First-principles data

formula; symmetry; case; theory; remark; result; experiment
Ti4CuGa5(101) surface; P4/m; d_slab = 13.1 Å; HSEsol; -; density of states within about 0.2 eV of the Fermi level 0.445 states/eV per atom; -
Sn2Si9C; P3m1; Ga replacing Si (site 6 of 9), 1 of 27 replaced; DFT (LDA); -; density of states within about 0.4 eV of the Fermi level 0.082 states/eV per atom; -
MnFe6Ga6; Immm; neutral Fe vacancy (site 2 of 2), 26-atom cell, from the pure elements; DFT-HSE06; doubtful: it includes the strain energy of another functional's geometry; formation energy 1.53 eV; -
CaPtGe; P21/c; (001) surface, 3.5 Å film; DFT-HSE06; doubtful: it includes the strain energy of another functional's geometry; surface energy 1.21 J/m2; -
ordered In1.5Al1.5BN4; Cmm2; Pb replacing In (site 2 of 2), 1 of 6 replaced; optB86b-vdW; doubtful; "net spin moment of the cell 0.498 μB; largest spin moment on one atom 0.076 μB"; -
MnIr3Al2; P-3m1; -; DFT-r2SCAN; -; bulk modulus 239 GPa; -
NbMo2Se6; -; neutral Nb-on-Mo antisite defect (site 2 of 2) in a sheet, 27-site supercell; PBEsol+DMFT; -; "largest lasting moment of a d shell in the paramagnet 0.270 μB; largest instantaneous moment of a d shell 1.777 μB"; -
cuprous oxide (Cu2O); P4_32_12; (100)-oriented surface, d_slab = 3.7 Å; DFT-r2SCAN; doubtful: a label or description may not fit the structure that was computed; theoretical smallest direct gap 0.604 eV; bulk Cu2O (Pn-3m): band gap = 2.1 eV (298 K)